First-principles data

hydroxylated monoclinic HfO2(-111), with 2.3 terminal OH and 2.3 bridging OH per nm², C atom (bonded to O and 2 C; one of 2 alike) of intact adsorbed 2,2,6,6-tetramethyl-3,5-heptanedione (enol), coverage 0.57 per nm² by HSE06 ΔSCF on r2SCAN+rVV10 geometries (remark: not checked against measurements; at best metastable, as a reacted form is lower; less sure, as electrons probably drifted into a level that the hole pulls down) → core-level C 1s binding-energy shift (relative to C bonded to O and 2 C in gaseous Hthd, a mean over 2 such atoms) 0.21 eV
rutile SnO2 [P42/mnm], Mn on Sn's site, charge -1, spin 2, about C2h symmetry, nucleus: Sn with 6 O at 2.00 to 2.08 Å, 3.71 Å from the atom with the most spin, mean of 2 alike by DD-PBE0 on HSE06 geometries → ∫(ρ↑ − ρ↓) dV over the atom's Voronoi cell 0.003 electrons
gaseous Ru(allyl), name: (allyl)ruthenium by G0W0@ωB97X-D3(BJ)//ωB97X-D3(BJ) (remark: not checked against measurements) → IE of occupied level 1, numbered from the top with degenerate levels merged 6.6 eV, IE of occupied level 2, numbered from the top with degenerate levels merged 6.9 eV, IE of occupied level 3, numbered from the top with degenerate levels merged 7.1 eV, IE of occupied level 4, numbered from the top with degenerate levels merged 7.3 eV, IE of occupied level 5, numbered from the top with degenerate levels merged 7.5 eV, IE of occupied level 6, numbered from the top with degenerate levels merged 7.5 eV
N3 Nb4 [I4/mmm], Cl bound to the N vacancy, the lowest of the inequivalent N sites, Cl next to 6 Nb and 8 N, including the vacancy's formation, Cl taken from Cl2 gas, removed N referred to the pure element by DFT (r2SCAN) (remark: not checked against measurements) → solution energy E_sol excluding zero-point energy 4.13 eV, E_sol (with ZPE) 4.17 eV
monoclinic Ga₂O₃, Mg–N complex (Mg_{Ga}–N_{O}), charge +3, spin 1/2, on the O site with 3 Ga at a mean 1.91 Å and the Ga site with 6 O at a mean 2.00 Å, about C1 symmetry, nucleus: Mg with 5 O at 1.93 to 2.17 Å, part of the defect, 2.62 Å from the atom with the most spin by r2SCAN on HSE06 geometries (remark: the sign means little, as η is near 1) → ²⁵Mg quadrupolar coupling constant CQ -12.2 MHz
amorphous InGaZnO_x (In/Ga/Zn molar ratio 3/1/1), In atom (neighbours O at 2.04, 2.05, 2.09, 2.10 and 2.45 Å; nearest metal Ga at 2.92 Å; 2.27 Å from the defect) at an O vacancy (charge +2; the missing O was bonded to 2 In and 1 Ga; nearest metals Ga at 1.7 Å, In at 2.1 Å, In at 2.3 Å, In at 3.2 Å and Ga at 3.3 Å) by HSE06 on r2SCAN geometries (remark: such values missed their lab check, which had only other elements; a learned potential made the glass) → ¹¹⁵In NQCC (C_Q) 201 MHz, quadrupolar asymmetry parameter ηQ 0.45
PbF₂(111) in the β phase, reaction Pb* + 2 F* + 2 SiH4(g) → Pb vacancy + PbH2(g) + 2 SiH3F(g) at a top Pb atom (originally bonded to 7 F), 1.35 nm² cell by HSE06-D3(BJ)//r2SCAN+rVV10 (remark: r2SCAN+rVV10 missed its lab check on which materials etch; may include a rearrangement of the surface; the vacancy's form may be peculiar to r2SCAN+rVV10) → energy change of the overall reaction per etched atom 2.98 eV
a-GaZnO (Ga:Zn = 1:1), O atom (bonded to 2 Ga and 1 Zn; 2.81 Å from the defect) at interstitial H (charge -1; as H on metal; nearest metals Ga at 1.6 Å, Zn at 1.7 Å, Zn at 2.7 Å, Ga at 2.7 Å and Ga at 3.2 Å) by LAK on r2SCAN geometries (remark: such values missed their lab check; a learned potential made the glass; usually not the lowest form at this charge; includes a lasting rearrangement of the glass) → ¹⁷O quadrupolar coupling constant C_Q 5.55 MHz
shorted thin-film capacitor of wurtzite-structured Al₀.₆₇Sc₀.₃₃N(0001) with Ti-terminated TiN(111) as top and bottom electrodes, 8 cation planes thick, ordered alloy with zigzag chains of the rarer cation, rock-salt TiN strained to fit the film, abrupt single-domain model, with 1/3 H added for each outermost cation at its top interface, polarized away from the top interface by r2SCAN+rVV10 (remark: not checked against measurements; the electrode is strained by up to 5.6%) → n-type Schottky barrier shift at the top interface with respect to the stoichiometric case 0.02 eV
TaSi2 [P6222], free-standing 0.65 nm diameter [0001] nanowire, 15 atoms per repeat, as Ta5Si10, 300 K, current along the wire by RPBE on rescaled r2SCAN geometries (remark: not checked against measurements; partly reconstructed from the ideal cut) → ballistic conductance 2.00 G₀, ballistic conductance per unit cross-sectional area 0.460 ×10¹⁵ S/m², ballistic conductance per area normalized to the bulk value 1.38, ratio of electrical conductivity to that of the bulk for a common constant relaxation time 0.995
amorphous InGaZnO_x (In/Ga/Zn molar ratio 2/3/1), O atom (bonded to 1 In and 2 Ga; to 1 In, 1 Ga and 1 Zn without the defect; 3.20 Å from the defect) at interstitial H (charge +1; as a hydroxyl; nearest metals Ga at 2.5 Å, In at 2.6 Å, Zn at 2.7 Å, In at 2.8 Å and Ga at 2.8 Å) by DFT (r2SCAN) (remark: not checked against measurements; a learned potential made the glass; without the cell's charged background, about 0.2 eV higher per unit of positive charge; with the core hole its sign may differ) → initial-state O 1s binding energy relative to the average for oxygen in the defect-free film 0.03 eV, O 1s BE shift (initial state only, same atom, defective minus pristine) 0.28 eV
gaseous GaCp3, name: tris(cyclopentadienyl)gallium by ωB97M-V//ωB97X-D3(BJ) (remark: not checked against measurements) → IE_v 8.12 eV, ionization energy (adiabatic, cation rearranged) 7.52 eV, adiabatic electron affinity 0.79 eV, vertical detachment energy of the anion 1.88 eV
Be_i in amorphous Ti₄₂Si₈N₅₀, relaxed from the largest voids, mean over sites by DFT (r2SCAN) (remark: this method missed its lab check; a learned potential made the glass; single hops understate the barrier to diffusion) → Em of the easiest single hop 0.98 eV, dissolution energy at the saddle point of the lowest-barrier hop, relative to bulk Be 0.44 eV
α-cristobalite SiO₂(101) with 4.9 Q³ silanols/nm², O atom (in C3H8O2V; bonded to C and V; accepting an H bond from O) of the adsorbed product of the step O-VO(OiPr)2* → O-VHO(OiPr)* + Me2C=O (earlier: VO(OiPr)3 binds at O-H and loses OiPr as iPrOH), coverage 0.61 per nm² by r2SCAN+rVV10 (remark: the product may have lower forms) → d(O–C) 1.45 angstrom, d(O–V) 1.75 angstrom, hydrogen-bond distance to the H of the donor O–H group 1.80 angstrom, z coordinate relative to the highest non-hydrogen atom of the slab without adsorbate 1.5 angstrom
(V_N + 2H) defect near the interface of Al₂O₃ with the GaN(0001) substrate, 1.5 Å into the GaN from interface 1, the Ga face, (0001), of GaN against Al2O3 by DFT (r2SCAN) (remark: one site in one model; the defect moves or rebonds away from this site; includes a wider rearrangement of the stack; the passivant doesn't stay bonded at the defect; its depth differs with its charge; not checked against measurements) → binding energy (positive if bound) relative to 2 separate atoms of interstitial H 5.1 Å into the GaN (Fermi level at the VBM of GaN) 0.37 eV, binding energy (positive if bound) relative to 2 separate atoms of interstitial H 5.1 Å into the GaN (Fermi level at mid-gap of GaN) 1.05 eV
the reaction SiH2Cl2* → SiH2Cl* + Cl* on Ni/Si-terminated NiSi(111) precovered with 8.6 CO per nm², 1.16 nm² cell by harmonic transition-state theory on RPBE//rev-vdW-DF2 (remark: the surface itself rearranges; the layer rearranges into a higher form than its reference, and a lower one may exist; the barrier may be too high, as the path starts above the reactants' lowest state) → log10 of the site-normalized backward rate constant in s⁻¹ at unit coverages, 300 °C -19.3
amorphous SiOCN (hydrogen content 11 at.%, cell composition Si₄₀O₄₀N₁₈C₁₀H₁₄), reaction Si-O + HCl → Si-Cl + H-O of one molecule with one Si-O bond, at one 1.62 Å bond picked for a low transition state, with the attacked Si bonded to 3 O and 1 N, and the leaving O to 2 Si at an angle of 111° to the bond by r2SCAN+rVV10 (remark: the glass is a bond-switching model; rough, as the saddle's unstable mode wasn't resolved; the attacked bond doesn't fully break) → ZPE correction to the barrier measured from the separated reactants (free gas and empty glass) 0.13 eV
amorphous InGaZnO_x (In/Ga/Zn molar ratio 1/2/1), O atom (of a hydroxyl; neighbours Ga at 1.88 Å (which has 4 O), In at 2.11 Å (4 O); H at 1.005 Å; 1.0 Å from the defect) at interstitial H (charge +1; as a hydroxyl; nearest metals Ga at 2.4 Å, Ga at 2.5 Å, In at 2.6 Å, Ga at 2.7 Å and In at 3.0 Å) by HSE06 on r2SCAN geometries (remark: such values missed their lab check; a learned potential made the glass) → ¹⁷O quadrupolar coupling constant C_Q 5.42 MHz, quadrupolar asymmetry parameter ηQ 0.51
Pt [Fm-3m], self-supporting film (orientation (111), thickness 1.13 nm), 5 atomic layers, with 7.5 N atoms/nm² adsorbed in an ordered layer on the top face, 300 K, current along [1-21] by RPBE on rescaled PBEsol geometries (remark: not checked against measurements) → G_ball/W (ΔEF = -0.2 eV) 18.8 G₀/nm, G_ball/W (ΔEF = -0.1 eV) 19.5 G₀/nm, G_ball/W (ΔEF = +0.1 eV) 15.8 G₀/nm, G_ball/W (ΔEF = +0.2 eV) 13.7 G₀/nm
hydroxylated α-Al₂O₃(0001) surface with 15.3 bridging OH groups per nm², Si atom (in a molecule with no bond to the surface; bonded to 4 O) of intact adsorbed Si(OEt)4, coverage 0.73 per nm² by r2SCAN+rVV10 → Si-O bond length (min) 1.62 angstrom, longest Si-O bond distance 1.63 angstrom, z coordinate relative to the highest non-hydrogen atom of the slab without adsorbate 3.4 angstrom
gas-phase dissociative ionization e⁻ + SnEtCl3 → SnCl3⁺ + C2H5 + 2 e⁻ by CCSD(T)//ωB97X-D3(BJ) (remark: not checked against measurements) → thermodynamic threshold (T = 0 K) 11.50 eV
chlorine-covered germanium (110) surface, neutral Te atom on Ge's site, 1.36 nm² cell by HSE06-D3(BJ)//r2SCAN+rVV10 (remark: r2SCAN+rVV10 missed its lab check; includes the strain of a crowded layer; the dopant has lost some of that site's bonds) → 6th-to-2nd-layer segregation energy, negative when segregation is favoured -1.53 eV
3C-SiC, Co at the Si position (Co_{Si}), 3C polytype, charge -1, spin 2, about D2d symmetry, nucleus: C with 4 Si at 1.88 to 1.89 Å, 3.61 Å from the atom with the most spin, mean of 8 alike by hybrid DFT (HSE06) → smallest-magnitude principal value of the ¹³C hyperfine tensor 0.23 MHz, principal ¹³C hyperfine coupling constant of intermediate magnitude -0.57 MHz, principal ¹³C hyperfine coupling constant of largest magnitude -0.70 MHz, core contribution to A_iso(¹³C) -0.08 MHz
Ir(cyclo[CH2CH2CHCHCH2CHCHCH])(MeCp) adsorbed on Ir(100) by rev-vdW-DF2 (remark: an adsorbate's ring lies on the surface, and has nearly left its metal; close to its periodic image, so may depend on the cell's size) → net Bader charge of the adsorbate -0.29 e, ΔΦ upon adsorption (1 adsorbate per 1.86 nm²) -1.36 eV, wavenumber of the stiffest harmonic adsorbate mode 3039 cm⁻¹